Simulation summary

Formula, Space group, Case, Functional, Remark, Result
Sc8C3Se4O, R-3m, -, r²SCAN, -, "near-Fermi-level density of states (DOS, window half-width ≈ 0.4 eV) 0.284 states/eV per atom"
Hf2TaIr, P4/mmm, -, MS-B86bl, -, "near-Fermi-level density of states (DOS, window half-width ≈ 0.4 eV) 0.843 states/eV per atom"
β-MoGe2, I4/mmm, "Sc substituting for Ge, 1 in 18", rev-vdW-DF2, -, "near-Fermi-level density of states (DOS, window half-width ≈ 0.4 eV) 0.313 states/eV per atom"
CoHfF6, Fm-3m, "substitutional Cr impurity at the Co site, 1 out of 4", r²SCAN, "doubtful: the run may have ended in a false, metastable or unconverged electronic or spin state", "near-Fermi-level density of states (DOS, window half-width ≈ 0.4 eV) 0.361 states/eV per atom; spin polarisation of the electronic states near the Fermi level -58.60 %; total spin moment ms of the cell 11.91 Bohr magnetons; largest on-site spin moment 2.973 Bohr magnetons"